Q: What does r2SCAN give for tetragonal Mn2Bi (P4/nmm) (remark: not the ground state)?
A: The DOS near EF (about ±0.2 eV) is 0.718 states/eV per atom, the spin polarization P close to the Fermi level is -46.59 % and the maximum local spin moment is 4.167 μB.

Task: estimate the r2SCAN result for monoclinic La2MgScNi4Ga4 (C2/m).
Answer: cell volume per atom 18.2 Å3/atom

Task: estimate the HSE06 result for tetragonal MgTi2Cu3 (P4/mmm) (cell parameters taken from MgTi2Pd3) (remark: doubtful; without LO-TO splitting).
Answer: highest optical phonon frequency at Γ 227 1/cm

Q: What does HSE06 give for tetragonal HfTa2W3C6 (P4/mmm) (cell parameters taken from HfTa2Nb3C6)?
A: The theoretical VBM–CBM gap is 0.00 eV.

Q: What does PET-OMAD-S (machine-learned potential) give for tetragonal TiZn2Al (P4/mmm)?
A: The C44 is 78.13 GPa, the ν_VRH is 0.229, the isotropic aggregate VP is 5.596 km s⁻¹, the shear sound speed (polycrystalline) is 3.317 km s⁻¹ and the Debye temperature (elastic) is 447.4 K.

Task: estimate the PBEsol result for tetragonal Th4N4BrCl3 (I4mm).
Answer: B0 87 GPa

Q: What does PET-MAD-S 1.6 (machine-learned potential) give for tetragonal AuInAt4 (I-4)?
A: The formation energy is -0.39 eV atom⁻¹.

Task: estimate the r²SCAN+rVV10 result for orthorhombic Mg3Y6Cu2Ni (Cmmm).
Answer: formation energy -0.19 eV atom⁻¹

Q: What does PBEsol give for cubic TiAl7 (Fm-3m)?
A: The ρ(300 K) is 20.2 μΩ·cm.

Task: estimate the HSE06 result for tetragonal LuGeS (P4/nmm).
Answer: formation energy -1.40 eV atom⁻¹

Q: What does HISS give for rhombohedral Al5As3Sb2 (R3m) (cell parameters taken from Ga5As3Sb2)?
A: The theoretical Eg (direct) is 1.839 eV.

Q: What does rev-vdW-DF2 give for Fr2CdTe2 (Ibam)?
A: The theoretical Eg (direct) is 1.505 eV.